Calculated properties

[HSE06 on r2SCAN geometries] SiC (P6₃mc), Si-site V at the Si-core 90° partial (Shockley type, basal plane), 4H polytype, Burgers vector 1/3⟨1-100⟩, line along ⟨11-20⟩, glide plane (0001), core structure: glide set, with the double-period reconstruction, one defect per 12.3 Å of line (remark: not checked against measurements): most stable charge state (at the core, Fermi level at mid-gap) = 0.00 e, most stable charge state (in the bulk, Fermi level at mid-gap) = 0.00 e, transition level above the bulk valence band (+2/0, at the core) = 0.88 eV, transition level above the bulk valence band (0/-1, at the core) = 1.74 eV, transition level above the bulk valence band (+1/0, in the bulk) = 1.05 eV, transition level above the bulk valence band (0/-1, in the bulk) = 1.96 eV
[HSE] single N-for-O substitution in amorphous-phase InGaZnO₄, mean over 5 sites with 1 In + 1 Ga + 2 Zn around the defect's anion, Fermi level at the conduction band minimum, against ½N2 and ½O2 (remark: a learned potential made the glass; not checked against measurements, and a related check on crystals missed): formation energy (charge -1) = 3.87 eV
[RPBE//rev-vdW-DF2] the reaction SiH2F* → SiH2* + F* on Ni-terminated δ-Ni2Si(100) (axes b < a < c): activation barrier from the adsorbed reactant = 1.32 eV
[PBEsol (partly with r2SCAN force constants) + T-matrix and Boltzmann transport] wurtzite AlN (P6₃mc), Bi substituting for Al, neutral, 1e20 defects/cm³ (remark: the same calculation in r2SCAN missed its lab check): mean phonon-defect scattering rate from the mass change alone (2 THz) = 14 ns⁻¹, mean phonon-defect scattering rate from the mass change alone (3 THz) = 390 ns⁻¹, mean phonon-defect scattering rate from the mass change alone (4 THz) = 320 ns⁻¹, mean phonon-defect scattering rate from the mass change alone (6 THz) = 67 ns⁻¹, mean phonon-defect scattering rate from the mass change alone (8 THz) = 65 ns⁻¹, mean phonon-defect scattering rate from the mass change alone (12 THz) = 74 ns⁻¹
[PBEsol on HSE06 geometries] sinoite (Si₂N₂O), complex of a N-on-O antisite defect and interstitial H, charge +1, spin 1/2, about Cs symmetry, nucleus: Si with 1 O at 1.62 Å and 3 N at 1.72 to 1.73 Å, 3.84 Å from the atom with the most spin, mean of 2 alike (remark: the isotropic part lacks core polarization): isotropic ²⁹Si hyperfine coupling a = 2.08 MHz, axial ²⁹Si hyperfine coupling b (A∥ = a + 2b) = -0.22 MHz
[r²SCAN] peroxide defect formed by hole self-trapping (charge state +2) in amorphous In-Ga-Zn-O (In:Ga:Zn = 1:3:6), charge +2, as a peroxide ion, with O bonded to Zn at 1.91 Å, Zn at 2.05 Å, and O bonded to Zn at 2.04 Å, Zn at 2.06 Å, Zn at 2.10 Å (remark: a learned potential made the glass): O-O bond length = 1.495 Å, highest harmonic wavenumber of the defect's atoms, with the host held = 841 cm-1, mean Bader charge of that O = -0.71 e
[r2SCAN-D4//ωB97X-D3(BJ)] gaseous WF2⁻, quartet, anion of: tungsten difluoride (remark: the doublet is spin-contaminated, so the true gap may differ much; a ground state's spin is unsure): electronic energy of the doublet relative to the quartet = -0.04 eV
[r²SCAN] a-InGaZnO (In:Ga:Zn = 4:1:1), O atom (bonded to 4 In at 2.06 to 2.27 Å), defect-free, quenched sample 2 (remark: such values missed their lab check; a learned potential made the glass): quadrupole coupling C_Q of ¹⁷O = -1.90 MHz, field-gradient asymmetry η = 0.36
[PBE0-D3(BJ)//ωB97X-D3(BJ)] gas-phase dissociative electron attachment e⁻ + HNMe2 → CH2NHMe + H⁻, parent molecule: dimethylamine (remark: not checked against measurements): thermochemical threshold energy at 0 K = 3.15 eV
[r²SCAN] Ru (P63/mmc), free-standing 0.64 nm thick (0001) film, 3 atomic layers, with 7.9 F atoms/nm² adsorbed in an ordered layer on the top face: height of F above the film's highest atom = 1.66 Å, shortest distance from adsorbed F to Ru = 2.09 Å
[r2SCAN+rVV10] La,Ta-codoped polar orthorhombic Hf₀.₅Zr₀.₅O₂ (Pca2₁) with 6.25% La and 6.25% Ta on the cation sites, stress-free, one quasi-random Hf14Zr14La2Ta2O64 cell: volume per cation site = 34.12 Å³, mean polar displacement of the anions from their fluorite sites = 0.280 Å
[r2SCAN + a Boltzmann size-effect model] CoMo₂B₂ (Immm), (001) top surface, current along [100], single crystal with fully diffuse surfaces (remark: not checked against measurements; its bulk resistivity comes from a calculation that missed its lab check): square-wire resistivity at 295 K (5 nm wide) = 40.1 μΩ cm, square-wire resistivity at 295 K (10 nm wide) = 29.9 μΩ cm, square-wire resistivity at 295 K (20 nm wide) = 25.0 μΩ cm
[RPBE on rescaled r2SCAN geometries] TiSi₂ (Fddd), free-standing (010) slab, 1.85 nm thick,, with a the shortest axis and c the longest, 27 atomic layers, both faces Si-terminated and cut 0.72 Å above the next Ti layer (remark: this method missed its lab check on elements' work functions): work function = 4.34 eV
[scalar-relativistic ωB97M-V] isolated system of one neutral lithium atom and one neutral nitrogen atom, lowest electronic state found, spin-unrestricted (remark: unlike r2SCAN's): net number of unpaired spins (1.1 Å apart) = 0.00
[r2SCAN+rVV10] SrTiO₃ perovskite (2 Nd_Sr + 1 Sr vacancy per 4 f.u.), lowest arrangement found, stress-free, space group Cm, pseudocubic axes a ≤ b ≤ c (remark: not checked against measurements; the cell is polar, so this may be a frozen ferroelectric's response; omits the quantum motion that keeps real SrTiO3 non-polar; includes local shifts around the defects): ionic polarization from formal charges = 7.9 μC/cm²
[r2SCAN-D4//ωB97X-D3(BJ)] gas-phase dissociative ionization e⁻ + GeH2(iPr) → GeH2 + iPr⁺ + 2 e⁻ (remark: not checked against measurements): thermochemical threshold energy at 0 K = 9.28 eV
[HSE06 on r2SCAN geometries] amorphous In-Zn oxide (In:Zn = 1:3), In atom (bonded to 5 O; 2.85 Å from the defect) at interstitial H (charge +1; as a hydroxyl; nearest metals Zn at 2.3 Å, In at 2.7 Å, Zn at 2.7 Å, Zn at 2.8 Å and In at 2.8 Å) (remark: such values missed their lab check, which had only other elements; a learned potential made the glass): quadrupole coupling C_Q of ¹¹⁵In = -198 MHz
[scalar-relativistic PBE0] isolated system of one neutral iodine atom and one neutral rhenium atom, lowest electronic state found, relative to the separate atoms (remark: not checked against measurements; lacks spin-orbit coupling, which matters here): interaction energy (1.2 Å apart) = 135.1 eV, interaction energy (1.3 Å apart) = 89.97 eV, interaction energy (1.4 Å apart) = 59.23 eV, interaction energy (1.5 Å apart) = 38.78 eV, interaction energy (1.6 Å apart) = 24.96 eV, interaction energy (1.8 Å apart) = 8.880 eV
[HSE06-D3(BJ)//r2SCAN+rVV10] (0001) surface of β-Si₃N₄ terminated by Cl (6.0 nm⁻²) and NH (6.0 nm⁻²), etch step (*N)2(*NH)SiCl + H2O(g) → (*N)2(*NH)Si(OH) + HCl(g) (H2O replacing Cl), 1.50 nm² cell (remark: not checked against measurements): adsorption energy before reaction (negative if bound) = -0.16 eV, reaction energy (from the separated reactants to the separated products) = -0.11 eV, reaction energy (from the separated reactants to the adsorbed products, before desorption) = -0.45 eV, desorption energy of the gaseous product = 0.34 eV
[r²SCAN] PbNiLu (P-62m): lattice constant a = 7.418 Å, lattice constant c = 3.737 Å
[optB88-vdW//rev-vdW-DF2] Si(CH3)3(N(C(CH3)(NCH(CH3)2))(CH(CH3)2)) adsorbed on Cu(111) (remark: the same calculation in rev-vdW-DF2 missed its lab check on binding energies): harmonic free energy of adsorption at 10 Pa (200 °C) = 0.25 eV, harmonic free energy of adsorption at 10 Pa (300 °C) = 0.53 eV, harmonic free energy of adsorption at 10 Pa (400 °C) = 0.81 eV
[scalar-relativistic r2SCAN] isolated system of one neutral lanthanum atom and one neutral thallium atom, lowest electronic state found, positive if the Tl end is positive: dipole moment (2.6 Å apart) = -2.95 D, dipole moment (2.8 Å apart) = -3.28 D
[PBE0-D3(BJ)//ωB97X-D3(BJ)] gas-phase ion-pair formation e⁻ + HfCp(NH2) → HfCp⁺ + NH2⁻ + e⁻ (remark: not checked against measurements; a ground state's spin is unsure): thermochemical threshold energy at 0 K = 9.78 eV
[harmonic transition-state theory on r2SCAN+rVV10//rev-vdW-DF2] cleavage of hydrogen from surface-bound Ta(CH₃), with Ta(CH₂) and H both staying adsorbed, on TaSi₂(10-12) terminated by silicon (remark: the same calculation in rev-vdW-DF2 missed its lab check on barriers; the barrier may be too low, as DFT didn't follow the whole path): log10 of the forward rate constant in s⁻¹ (200 °C) = 0.2, log10 of the forward rate constant in s⁻¹ (300 °C) = 2.2, log10 of the forward rate constant in s⁻¹ (400 °C) = 3.6, log10 of the backward rate constant in s⁻¹ (300 °C, per site at unit coverages) = 5.5